Simulation summary

CdLuCCl (No. 164); r2SCAN+rVV10; net magnetization: 0.00 μB per atom